Calculated properties

Rb2HgAuI6 (space group C2/m, monoclinic) by r2SCAN+rVV10 => field gradient Vzz (Hg) -46.5 ×10²¹ V/m², field gradient's asymmetry (Hg) 0.17
Ca4AuSn3 (space group Pmm2) by r2SCAN => field gradient Vzz (Au) 14.9 ×10²¹ V/m², field gradient's asymmetry (Au) 0.38, quadrupole coupling size (Au) 197 MHz, highest NQR line (Au) 101 MHz
BaAlF6 (space group Fm-3m, cubic) by r2SCAN => field gradient Vzz (Ba) -0.56 ×10²¹ V/m², field gradient's asymmetry (Ba) 0.00, quadrupole coupling size (Ba) 3.22 MHz, highest NQR line (Ba) 1.61 MHz, field gradient Vzz (Al) -0.014 ×10²¹ V/m², field gradient's asymmetry (Al) 0.00
HgCd2Se3 (space group Cc, monoclinic) by r2SCAN+rVV10 => field gradient Vzz (Hg) -0.43 ×10²¹ V/m², field gradient's asymmetry (Hg) 0.15, quadrupole coupling size (Hg) 3.99 MHz, highest NQR line (Hg) 2.00 MHz
Tl3Y3USe8 (space group R-3m, rhombohedral) by r2SCAN+rVV10 => field gradient Vzz (Tl) -6.15 ×10²¹ V/m², field gradient's asymmetry (Tl) 0.11, field gradient Vzz (Y) 1.19 ×10²¹ V/m², field gradient's asymmetry (Y) 0.25
Sr3PtGa3 (space group C2/m, monoclinic) by r2SCAN => field gradient Vzz (Pt) 14.4 ×10²¹ V/m², field gradient's asymmetry (Pt) 0.65
Zr3IrPdAuZn3 (space group P-6) by r2SCAN => field gradient Vzz (Ir) 39.8 ×10²¹ V/m², field gradient's asymmetry (Ir) 0.00
Ag2PbOsCl8 (space group P2/m, monoclinic) by r2SCAN+rVV10 => field gradient Vzz (Os) 16.0 ×10²¹ V/m², field gradient's asymmetry (Os) 0.79